Relaxed structures from a DFT study of interstitial O near the interface of amorphous HfO2 on amorphous InGa3Zn2O8

They can include metastable forms and reference structures, such as a clean host or a free molecule. Learned potentials proposed many of the starting structures, and made any amorphous part.

A periodic cell (Ga30Hf40In10O161Zn20, charge -1, net moment 1 μB), relaxed in r2SCAN:
261
Lattice="11 0 0 0 11 0 0 0 25.96" pbc="T T T"
O 6.222 8.433 0.013
Ga 0.858 4.855 0.174
O 0.616 1.341 0.41
Ga 1.784 9.399 0.562
O 4.181 0.029 0.65
O 4.486 5.757 0.75
O 10.278 5.885 0.944
O 0.408 8.172 0.879
O 3.402 8.476 0.907
Zn 4.782 1.865 1.1
In 9.745 2.441 1.096
O 7.804 9.923 1.237
O 1.822 5.555 1.649
Zn 7.327 0.815 1.667
O 7.173 5.872 1.712
Zn 7.046 8.018 1.769
In 9.824 9.797 1.819
Zn 5.659 4.614 2.016
O 1.038 10.405 1.961
O 6.287 2.705 2.07
Ga 4.468 9.836 2.088
Ga 1.401 1.301 2.179
O 3.156 2.034 2.26
O 0.602 3.061 2.344
Ga 0.515 6.818 2.275
O 8.958 7.78 2.413
O 9.253 0.927 2.535
In 3.453 6.787 2.499
O 9.044 3.836 2.627
Zn 2.581 3.872 2.646
Ga 8.882 5.767 2.568
O 5.841 0.044 2.769
O 5.2 8.098 2.84
O 1.708 7.915 3.147
O 4.217 4.858 3.344
Zn 7.513 3.091 3.521
O 3.325 10.192 3.497
O 10.636 5.839 3.58
Ga 10.901 4.028 3.754
Ga 1.455 9.725 3.781
O 10.278 9.669 3.939
Zn 3.736 1.032 3.972
O 1.164 0.808 4.103
O 8.193 6.103 4.355
Ga 6.558 10.782 4.423
In 9.994 0.799 4.549
O 1.863 4.287 4.528
In 8.945 8.083 4.568
Ga 5.431 7.916 4.691
O 6.979 9.018 4.715
O 3.427 6.803 4.822
O 6.572 3.63 5.035
O 10.175 2.988 5.065
O 7.927 0.736 5.23
Ga 3.557 4.956 5.164
O 3.324 2.43 5.266
O 5.184 0.527 5.44
Ga 7.201 5.232 5.61
O 1.549 9.292 5.606
O 5.899 6.506 5.73
Ga 2.69 7.972 6.026
Zn 5.124 2.797 6.115
O 4.483 8.697 6.227
In 1.68 1.475 6.308
O 10.738 0.434 6.466
O 9.559 8.146 6.532
Ga 10.388 3.686 6.766
O 4.231 4.514 6.828
Zn 10.973 9.447 6.76
Ga 4.633 10.436 6.852
Ga 7.43 0.755 7.033
O 10.515 5.487 7.005
O 1.217 3.493 7.181
O 7.974 5.187 7.292
O 3.078 0.166 7.367
Zn 5.615 7.358 7.409
O 6.418 2.233 7.505
Ga 9.156 6.693 7.63
O 2.097 7.241 7.576
O 9.374 2.576 7.828
Zn 1.22 5.537 7.843
O 6.234 10.414 7.764
O 8.624 10.909 8.149
O 7.406 7.633 8.245
Ga 10.207 0.933 8.391
O 1.05 1.186 8.473
In 7.734 3.612 8.707
O 0.478 9.657 8.661
Ga 4.233 4.688 8.771
Ga 7.599 9.409 8.837
O 4.55 6.675 8.867
Ga 2.134 10.576 8.91
Zn 1.735 2.925 8.963
Zn 5.448 1.715 9.123
O 3.77 2.86 9.095
O 10.14 6.894 9.269
Ga 2.806 7.426 9.323
O 3.537 9.198 9.264
O 6.022 4.626 9.543
O 2.402 5.389 9.514
Ga 10.755 8.614 10
O 7.161 2.091 10.123
In 6.343 6.672 10.117
O 8.98 9.299 10.199
O 9.945 1.143 10.346
O 6.379 8.969 10.332
O 4.903 0.624 10.535
O 8.852 4.163 10.533
O 2.262 0.162 10.644
O 1.422 7.821 10.591
Ga 4.678 9.826 10.646
Ga 9.556 5.875 10.726
O 1.263 3.042 10.816
Ga 8.241 0.917 11.044
In 3.337 1.925 11.139
Zn 0.512 0.355 11.247
O 8.105 6.852 11.217
Ga 1.909 4.793 11.381
Zn 7.294 3.497 11.645
O 3.62 4.018 11.606
O 0.018 5.24 11.661
Ga 7.902 8.817 11.668
O 5.153 6.677 11.841
O 0.042 9.505 11.903
In 10.326 3.008 11.965
O 7.601 10.674 12.229
O 4.425 9.311 12.359
Ga 4.788 5.05 12.484
Ga 1.165 8.022 12.479
O 8.353 2.057 12.572
O 2.128 6.326 12.799
O 0.165 1.268 12.984
O 6.218 4.062 13.046
O 3.193 1.139 13.081
Zn 5.673 8.051 13.173
O 1.424 3.777 13.345
O 10.59 7.341 13.38
O 7.568 8.272 13.377
Zn 10.38 10.34 13.494
Zn 3.444 10.257 13.615
O 9.778 4.095 13.792
Hf 0.263 5.471 13.837
Hf 7.449 0.798 14.094
Hf 1.78 2.045 14.101
O 2.122 8.612 14.061
O 4.265 5.248 14.311
Zn 8.949 7.497 14.483
Hf 3.175 6.914 14.681
O 8.908 10.643 14.748
O 5.813 1.987 14.781
O 4.924 7.924 14.959
Hf 5.572 3.949 15.091
O 0.403 10.532 15.128
O 1.66 5.674 15.343
O 6.1 10.565 15.273
O 8.579 2.098 15.352
O 3.258 2.619 15.547
O 3.216 10.646 15.515
O 7.223 4.982 15.607
O 10.054 5.905 15.588
O 0.692 1.945 15.824
Hf 9.054 4.087 15.753
Hf 10.019 0.792 16.096
Hf 4.649 0.919 16.129
O 7.987 7.857 16.127
Hf 1.596 9.388 16.173
Hf 6.185 8.811 16.4
O 2.747 7.634 16.609
O 0.003 8.036 16.75
O 10.96 4.009 16.979
Hf 0.645 6.117 17.039
O 5.387 3.948 17.113
Hf 1.903 2.936 17.187
O 10.066 10.34 17.531
O 5.994 1.182 17.627
O 5.505 7.154 17.562
O 8.453 4.234 17.712
Hf 9.142 8.442 17.74
Hf 6.833 5.56 17.816
O 3.521 1.779 17.897
O 9.588 1.789 17.883
O 7.472 9.619 17.916
O 4.924 9.704 17.862
O 2.142 10.045 17.929
O 2.167 4.798 18.004
Hf 3.704 8.049 18.431
O 1.091 1.775 18.648
O 8.24 6.794 18.683
Hf 5.295 2.788 18.832
Hf 10.077 3.604 18.869
O 10.757 5.711 18.885
O 1.685 7.491 19.018
Hf 6.424 10.89 19.203
Hf 2.692 0.447 19.337
Hf 10.09 0.386 19.263
O 6.125 4.701 19.477
O 3.862 6.393 19.65
O 10.137 8.379 19.554
O 6.94 2.054 19.817
Hf 1.794 5.597 19.909
O 4.652 0.903 20.003
O 3.309 9.391 20.098
O 8.368 10.767 20.105
O 0.785 10.744 20.204
O 0.741 3.886 20.336
O 8.889 4.487 20.278
O 4.174 3.41 20.434
Hf 9.461 6.465 20.44
O 9.868 2.053 20.463
Hf 0.966 8.73 20.508
O 6.142 9.7 20.904
O 2.382 1.545 21.161
Hf 4.748 5.292 21.179
Hf 7.616 3.244 21.278
O 0.405 6.745 21.271
O 8.052 7.644 21.323
Hf 0.581 2.262 21.508
O 2.673 5.569 21.737
Hf 8.098 9.597 21.785
Hf 4.387 9.025 21.873
O 10.26 9.417 21.927
Hf 4.218 1.984 22.006
O 6.641 4.883 22.011
O 5.281 7.149 22.017
O 2.292 8.409 22.133
O 6.228 2.132 22.523
O 9.129 5.709 22.521
O 4.274 10.946 22.534
O 8.706 2.771 22.927
O 4.242 3.953 22.91
Hf 7.218 6.663 22.959
O 0.505 3.444 23.122
Hf 1.638 6.738 23.062
O 0.409 0.928 23.231
O 7.103 8.719 23.439
O 8.652 10.737 23.448
Hf 10.668 10.13 23.715
Hf 9.688 4.311 23.824
O 3.163 1.7 24.009
O 0.384 8.196 23.973
O 4.225 8.909 24.026
Hf 7.08 2.221 24.423
O 3.088 6.333 24.412
O 0.298 5.776 24.496
O 5.777 5.964 24.491
Hf 3.917 10.855 24.564
O 6.085 0.311 24.739
Hf 1.271 2.143 24.676
Hf 4.137 4.466 24.788
O 8.41 6.751 24.769
O 1.887 10.327 24.949
O 8.022 3.988 24.999
Hf 7.502 9.914 25.093
O 5.407 2.996 25.422
Hf 10.195 7.36 25.366
Hf 4.592 7.454 25.376
O 9.613 9.421 25.424
O 10.665 3.5 25.526
O 2.322 3.804 25.488
Zn 7.235 5.529 25.807
O 8.238 1.353 25.895

A periodic cell (Ga30Hf40In10O161Zn20, charge -1, net moment 1 μB), relaxed in r2SCAN:
261
Lattice="11 0 0 0 11 0 0 0 25.96" pbc="T T T"
O 6.217 8.439 0.013
Ga 0.859 4.855 0.182
O 0.617 1.355 0.423
Ga 1.784 9.41 0.564
O 4.181 0.024 0.65
O 4.481 5.757 0.741
O 10.289 5.884 0.943
O 0.415 8.177 0.874
O 3.398 8.475 0.904
Zn 4.775 1.862 1.081
In 9.739 2.463 1.115
O 7.801 9.915 1.247
Zn 7.325 0.815 1.671
O 1.825 5.556 1.659
O 7.178 5.897 1.709
Zn 7.062 8.007 1.766
In 9.826 9.8 1.822
Zn 5.669 4.63 1.998
O 1.037 10.413 1.966
O 6.242 2.71 2.072
Ga 4.476 9.827 2.083
Ga 1.393 1.317 2.189
O 3.159 2.032 2.263
Ga 0.499 6.819 2.276
O 0.599 3.074 2.364
O 8.991 7.769 2.416
O 9.251 0.918 2.533
In 3.444 6.806 2.485
O 8.969 3.824 2.574
Zn 2.632 3.881 2.628
Ga 8.891 5.729 2.58
O 5.836 0.049 2.779
O 5.205 8.101 2.833
O 1.689 7.915 3.155
O 4.244 4.895 3.344
Zn 7.482 3.103 3.51
O 3.325 10.174 3.492
O 10.638 5.815 3.581
Ga 0.086 4.056 3.848
Ga 1.446 9.727 3.781
Zn 3.762 1.008 3.942
O 10.278 9.678 3.948
O 1.163 0.813 4.111
O 8.189 6.106 4.354
Ga 6.562 10.776 4.428
In 9.989 0.818 4.541
O 1.94 4.25 4.529
In 8.946 8.083 4.56
Ga 5.419 7.912 4.687
O 6.974 9.011 4.72
O 3.438 6.85 4.811
O 6.571 3.63 5.045
O 10.199 3.008 5.058
O 7.925 0.735 5.236
Ga 3.584 5.013 5.156
O 3.347 2.359 5.288
O 5.183 0.525 5.443
Ga 7.204 5.236 5.61
O 1.55 9.314 5.614
O 5.884 6.494 5.727
Ga 2.692 7.998 6.035
Zn 5.13 2.815 6.127
O 4.49 8.703 6.24
In 1.662 1.447 6.312
O 10.718 0.434 6.466
O 9.559 8.137 6.526
Ga 10.379 3.677 6.773
O 4.213 4.513 6.82
Zn 10.959 9.45 6.755
Ga 4.634 10.442 6.862
Ga 7.433 0.759 7.038
O 10.52 5.479 7.006
O 1.21 3.474 7.178
O 7.977 5.186 7.292
O 3.076 0.163 7.378
Zn 5.617 7.361 7.407
O 6.416 2.234 7.51
Ga 9.16 6.689 7.628
O 2.102 7.233 7.569
O 9.36 2.567 7.827
Zn 1.232 5.522 7.83
O 6.233 10.423 7.774
O 7.404 7.634 8.243
O 8.621 10.904 8.154
Ga 10.199 0.928 8.397
O 1.042 1.174 8.477
In 7.728 3.613 8.711
O 0.476 9.646 8.656
Ga 4.228 4.688 8.771
Ga 7.596 9.407 8.841
O 4.548 6.673 8.863
Ga 2.13 10.566 8.916
Zn 1.736 2.914 8.96
Zn 5.446 1.71 9.126
O 3.769 2.858 9.089
O 10.135 6.891 9.269
Ga 2.803 7.421 9.321
O 3.533 9.193 9.268
O 6.017 4.626 9.538
O 2.401 5.386 9.509
Ga 10.752 8.609 9.999
O 7.157 2.09 10.127
In 6.34 6.671 10.116
O 8.977 9.295 10.202
O 9.941 1.141 10.35
O 6.376 8.966 10.334
O 4.898 0.62 10.537
O 8.849 4.16 10.534
O 2.259 0.158 10.647
O 1.418 7.816 10.59
Ga 4.674 9.822 10.649
Ga 9.553 5.872 10.727
O 1.263 3.038 10.812
Ga 8.236 0.915 11.049
In 3.333 1.922 11.14
O 8.101 6.848 11.217
Zn 0.508 0.352 11.251
Ga 1.906 4.788 11.38
O 3.619 4.016 11.601
Zn 7.294 3.494 11.651
O 0.016 5.235 11.659
Ga 7.901 8.812 11.672
O 5.15 6.675 11.84
O 0.039 9.502 11.904
In 10.325 3.005 11.967
O 7.598 10.67 12.232
O 4.422 9.308 12.361
Ga 4.784 5.049 12.484
Ga 1.163 8.019 12.478
O 8.351 2.054 12.575
O 2.125 6.323 12.797
O 0.164 1.266 12.985
O 6.213 4.059 13.046
O 3.192 1.137 13.081
Zn 5.671 8.047 13.175
O 1.422 3.774 13.342
O 10.587 7.337 13.377
O 7.567 8.267 13.379
Zn 10.378 10.335 13.497
Zn 3.442 10.255 13.617
O 9.776 4.092 13.791
Hf 0.261 5.469 13.836
Hf 7.447 0.796 14.097
Hf 1.78 2.043 14.102
O 2.118 8.61 14.061
O 4.261 5.247 14.31
Zn 8.946 7.491 14.486
Hf 3.172 6.914 14.682
O 5.811 1.985 14.783
O 8.906 10.641 14.751
O 4.921 7.923 14.96
Hf 5.567 3.947 15.093
O 0.402 10.533 15.128
O 1.657 5.673 15.342
O 6.098 10.564 15.273
O 8.577 2.097 15.354
O 3.258 2.62 15.547
O 3.213 10.646 15.515
O 7.22 4.98 15.605
O 10.051 5.904 15.586
O 0.692 1.945 15.825
Hf 9.05 4.086 15.754
Hf 10.018 0.792 16.098
Hf 4.647 0.916 16.132
O 7.984 7.855 16.13
Hf 1.593 9.388 16.175
Hf 6.183 8.811 16.402
O 2.744 7.634 16.609
O 0 8.036 16.75
O 10.958 4.01 16.979
Hf 0.642 6.117 17.039
O 5.383 3.95 17.113
Hf 1.902 2.938 17.188
O 10.066 10.34 17.532
O 5.994 1.183 17.627
O 5.502 7.156 17.563
O 8.451 4.236 17.712
Hf 9.14 8.443 17.742
Hf 6.832 5.562 17.816
O 3.52 1.779 17.897
O 9.586 1.789 17.884
O 7.469 9.62 17.916
O 4.921 9.707 17.858
O 2.139 10.046 17.93
O 2.165 4.799 18.004
Hf 3.702 8.051 18.432
O 1.091 1.777 18.648
O 8.238 6.795 18.685
Hf 5.294 2.79 18.833
Hf 10.076 3.604 18.87
O 10.755 5.712 18.884
O 1.683 7.493 19.018
Hf 6.423 10.892 19.204
Hf 2.691 0.449 19.338
Hf 10.088 0.387 19.265
O 6.123 4.704 19.475
O 3.86 6.396 19.65
O 10.135 8.381 19.554
O 6.94 2.056 19.817
Hf 1.793 5.599 19.909
O 4.651 0.905 20.003
O 3.308 9.393 20.096
O 8.366 10.769 20.106
O 0.784 10.746 20.204
O 0.739 3.888 20.337
O 8.887 4.487 20.276
O 4.172 3.412 20.433
Hf 9.46 6.465 20.441
O 9.868 2.054 20.464
Hf 0.963 8.731 20.508
O 6.14 9.702 20.905
O 2.381 1.547 21.162
Hf 4.748 5.295 21.179
Hf 7.617 3.245 21.281
O 0.404 6.747 21.27
O 8.052 7.647 21.325
Hf 0.58 2.265 21.511
O 2.671 5.572 21.736
Hf 8.095 9.599 21.788
Hf 4.384 9.027 21.872
O 10.256 9.422 21.927
Hf 4.218 1.988 22.006
O 6.641 4.885 22.009
O 5.28 7.152 22.018
O 2.29 8.41 22.13
O 6.228 2.133 22.522
O 9.129 5.709 22.52
O 4.271 10.949 22.532
O 8.71 2.772 22.927
O 4.241 3.956 22.906
Hf 7.221 6.663 22.96
O 0.507 3.447 23.124
Hf 1.636 6.739 23.062
O 0.405 0.932 23.235
O 7.104 8.719 23.442
O 8.648 10.741 23.451
Hf 10.664 10.134 23.716
Hf 9.691 4.314 23.826
O 3.162 1.705 24.009
O 0.384 8.201 23.971
O 4.219 8.912 24.024
Hf 7.084 2.219 24.423
O 3.09 6.334 24.406
O 0.301 5.779 24.496
O 5.782 5.967 24.491
Hf 3.917 10.858 24.561
O 6.081 0.311 24.738
Hf 1.269 2.143 24.683
Hf 4.137 4.467 24.786
O 8.416 6.752 24.768
O 8.021 3.989 24.995
O 1.884 10.339 24.951
Hf 7.499 9.915 25.098
O 5.408 2.996 25.412
Hf 10.2 7.363 25.368
Hf 4.595 7.454 25.369
O 9.611 9.425 25.426
O 10.666 3.501 25.527
O 2.324 3.805 25.495
Zn 7.245 5.53 25.809
O 8.23 1.353 25.904

A periodic cell (Ga30Hf40In10O161Zn20, charge +2), relaxed in r2SCAN:
261
Lattice="11 0 0 0 11 0 0 0 25.96" pbc="T T T"
O 6.259 8.39 0.014
Ga 0.834 4.847 0.134
O 0.58 1.284 0.352
Ga 1.788 9.336 0.53
O 4.508 5.727 0.678
O 4.305 10.957 0.661
Zn 4.766 1.861 0.948
O 10.24 5.838 0.93
O 0.44 8.096 0.867
O 3.432 8.436 0.876
In 9.722 2.398 1.064
O 7.67 9.942 1.318
O 1.797 5.506 1.615
Zn 7.262 0.817 1.725
O 7.154 5.821 1.673
Zn 7.041 7.938 1.761
In 9.781 9.762 1.809
O 1.054 10.339 1.939
Zn 5.684 4.529 1.964
Ga 1.378 1.24 2.096
O 3.129 1.991 2.123
O 6.222 2.592 2.121
Ga 4.508 9.739 2.084
O 0.557 2.977 2.343
Ga 0.495 6.752 2.26
O 8.937 7.753 2.348
In 3.467 6.76 2.352
O 9.315 0.819 2.464
Zn 2.522 3.808 2.541
Ga 8.863 5.624 2.501
O 8.953 3.721 2.572
O 5.222 8.036 2.87
O 5.768 0.038 3.004
O 1.733 7.802 3.143
O 4.182 4.862 3.221
O 10.548 5.798 3.546
O 3.351 10.124 3.478
Zn 4.003 0.983 3.639
Zn 7.554 2.892 3.577
Ga 1.512 9.607 3.72
Ga 0.035 4.02 3.812
O 10.303 9.572 3.965
O 1.163 0.706 4.054
O 8.116 6.006 4.287
In 10.072 0.736 4.486
O 1.801 4.221 4.459
In 9.009 7.913 4.501
Ga 6.711 10.618 4.508
Ga 5.427 7.804 4.739
O 7.051 8.85 4.755
Ga 3.364 5.001 4.895
O 3.486 6.851 4.894
O 8.026 0.887 4.977
O 10.212 2.914 5.032
O 6.617 3.486 5.096
O 3.629 1.956 5.21
Ga 7.202 5.13 5.576
O 1.634 9.27 5.592
O 5.886 6.377 5.796
O 5.832 0.274 6.01
In 1.882 1.14 6.004
Zn 5.175 2.548 6.058
Ga 2.766 7.975 6.153
O 4.579 8.631 6.395
O 10.808 0.266 6.533
O 4.23 4.396 6.481
O 9.728 7.843 6.453
Zn 0.007 9.262 6.651
Ga 7.54 1.08 6.806
Ga 10.469 3.335 6.795
Ga 4.748 10.325 7.141
O 1.07 2.564 7.317
O 7.962 5.138 7.288
O 10.581 5.076 7.332
O 3.043 10.984 7.404
O 3.405 4.749 7.529
Zn 5.615 7.142 7.504
O 9.105 2.249 7.574
O 6.334 2.288 7.599
Ga 9.176 6.545 7.629
O 2.063 7.426 7.761
O 8.338 10.698 7.809
Ga 9.98 0.544 8.23
Zn 1.058 5.78 8.221
O 7.394 7.59 8.288
O 0.381 9.82 8.645
In 7.735 3.572 8.691
O 5.782 10.401 8.655
Ga 7.476 9.377 8.877
Ga 2.2 10.297 8.904
Zn 1.8 2.587 9.013
O 4.598 6.618 9.076
Zn 5.501 1.484 9.208
O 3.848 2.739 9.21
O 10.232 6.883 9.209
Ga 4.191 4.606 9.421
Ga 2.865 7.384 9.508
O 3.493 9.168 9.587
O 2.341 5.503 9.732
O 6.111 4.577 9.813
O 1.966 0.723 9.991
O 9.948 1.009 10.049
Ga 10.732 8.664 9.998
O 7.205 1.993 10.067
O 8.982 9.323 10.131
In 6.43 6.667 10.253
O 8.913 4.146 10.427
O 6.488 8.853 10.528
O 1.351 7.894 10.626
Ga 9.612 5.858 10.673
Ga 4.91 9.877 10.656
O 4.887 0.705 10.844
O 1.279 3.109 10.785
Ga 8.349 0.916 11.026
Zn 0.505 0.417 11.167
In 3.299 1.978 11.239
O 8.244 6.87 11.252
Zn 7.181 3.48 11.515
O 3.728 4.161 11.456
Ga 1.872 4.802 11.51
O 10.991 5.268 11.71
Ga 8.04 8.82 11.722
O 5.157 6.761 11.927
O 0.061 9.615 11.898
In 10.265 3.139 11.995
O 7.777 10.673 12.245
O 4.586 9.449 12.415
O 8.334 2.128 12.481
Ga 1.13 8.072 12.517
Ga 4.805 5.132 12.57
O 0.007 1.333 12.817
O 2.132 6.35 12.829
O 2.849 0.955 12.967
O 6.269 4.14 13.001
Zn 5.738 8.129 13.223
O 1.451 3.773 13.294
O 10.601 7.391 13.41
O 7.635 8.248 13.411
Zn 10.368 10.443 13.492
Zn 3.463 10.224 13.67
O 9.812 4.127 13.845
Hf 0.273 5.521 13.889
Hf 7.419 0.822 14.108
Hf 1.582 1.982 14.11
O 2.125 8.643 14.057
O 4.29 5.242 14.373
Zn 8.957 7.449 14.584
O 5.731 2.033 14.712
Hf 3.183 6.942 14.723
O 8.927 10.688 14.763
O 4.928 7.964 14.966
Hf 5.746 4.019 15.061
O 0.552 10.829 15.052
O 8.466 2.145 15.339
O 6.128 10.62 15.261
O 1.671 5.679 15.38
O 3.044 2.456 15.506
O 7.342 5.067 15.589
O 10.07 5.96 15.606
O 3.306 10.577 15.556
O 0.407 2.235 15.748
Hf 9.143 4.089 15.823
Hf 9.958 0.87 16.113
Hf 4.601 0.998 16.122
O 7.947 7.883 16.175
Hf 1.553 9.482 16.172
Hf 6.172 8.884 16.443
O 2.697 7.696 16.601
O 10.985 8.118 16.695
O 5.404 3.966 17.034
O 10.962 4.143 17.065
Hf 0.69 6.224 17.095
Hf 1.835 3.011 17.16
O 5.471 7.202 17.546
O 10.15 10.398 17.496
O 5.952 1.222 17.608
O 8.44 4.287 17.727
Hf 9.141 8.515 17.749
Hf 6.857 5.649 17.801
O 3.498 1.885 17.893
O 9.52 1.851 17.877
O 4.947 9.732 17.93
O 7.504 9.728 17.893
O 2.145 10.101 17.911
O 2.19 4.845 18.019
Hf 3.68 8.1 18.433
O 1.043 1.798 18.559
O 8.239 6.867 18.688
Hf 5.277 2.859 18.797
Hf 10.056 3.663 18.907
O 10.751 5.781 18.912
O 1.653 7.523 18.984
Hf 6.41 10.959 19.218
Hf 10.068 0.433 19.252
Hf 2.674 0.516 19.321
O 6.074 4.79 19.417
O 10.137 8.458 19.546
O 3.838 6.474 19.671
O 6.917 2.107 19.789
Hf 1.781 5.63 19.924
O 4.63 0.945 19.992
O 3.252 9.432 20.091
O 8.361 10.82 20.12
O 0.767 10.81 20.19
O 0.729 3.911 20.327
O 8.855 4.543 20.272
O 4.178 3.455 20.417
Hf 9.463 6.516 20.448
O 9.849 2.099 20.454
Hf 0.967 8.791 20.511
O 6.136 9.757 20.921
O 2.364 1.613 21.128
Hf 4.75 5.33 21.167
Hf 7.618 3.259 21.274
O 0.407 6.802 21.271
O 8.054 7.702 21.316
Hf 0.556 2.287 21.518
O 2.67 5.609 21.743
Hf 4.371 9.057 21.848
Hf 8.092 9.645 21.804
O 10.259 9.472 21.941
Hf 4.209 2.013 21.981
O 6.641 4.904 21.974
O 5.291 7.188 22.006
O 2.274 8.453 22.147
O 6.223 2.148 22.498
O 9.133 5.727 22.485
O 4.223 10.971 22.515
O 8.703 2.789 22.924
O 4.236 3.973 22.881
Hf 7.229 6.685 22.929
O 0.482 3.464 23.121
Hf 1.618 6.781 23.064
O 0.426 0.926 23.215
O 7.155 8.727 23.477
O 8.652 10.772 23.492
Hf 10.649 10.156 23.741
Hf 9.662 4.349 23.836
O 3.169 1.72 24.025
O 0.337 8.216 23.99
O 4.262 8.926 23.994
Hf 7.095 2.198 24.388
O 5.782 5.958 24.433
O 3.078 6.347 24.401
O 0.285 5.79 24.488
Hf 3.92 10.864 24.546
O 6.059 0.32 24.68
Hf 1.26 2.154 24.656
O 8.426 6.648 24.736
Hf 4.113 4.467 24.767
O 8.031 3.93 25.033
O 1.921 10.301 24.953
Hf 7.478 9.951 25.128
Hf 4.626 7.448 25.294
O 5.42 3.012 25.403
Hf 10.163 7.352 25.379
O 10.658 3.478 25.51
O 2.311 3.805 25.474
O 9.57 9.415 25.502
Zn 7.196 5.484 25.764
O 8.177 1.274 25.903
